DFT results

1. Ca3Al2Si3O12 (Ia-3d): revPBE electronic part of the relative permittivity (εel) 3.22
2. LiFePO4 (#62): revPBE+D3 (remark: D3 may have made this false) electronic part of the relative permittivity (εel) 3.70
3. rock-salt CsF (#225), geometry optimized with r2SCAN: r²SCAN with independent particles and HSE06's gap electronic part of the relative permittivity (εel) 2.30 [experiment: electronic permittivity = 2.16]
4. AlSb (F-43m), on the r2SCAN+D4 structure: r2SCAN meta-GGA electronic part of the relative permittivity (εel) 10.1 [experiment: electronic permittivity = 10.2 (cubic)]
5. trirutile ZnTa2O6: RPBE electronic part of the relative permittivity (εel) 5.50
6. scheelite-type PbWO4: DFT (PBE) electronic part of the relative permittivity (εel) 4.73 [experiment: electronic permittivity = 4.3 (single crystal, in the basal plane, 293 K, infrared reflectivity oscillator fit)]
7. hambergite (Be2(BO3)(OH)), structure relaxed with r2SCAN+D4: r2SCAN meta-GGA electronic part of the relative permittivity (εel) 2.56
8. BaNd2Ti3O10 (P21/m): HSE06+D3 (remark: it relaxed far from the starting structure) electronic part of the relative permittivity (εel) 4.53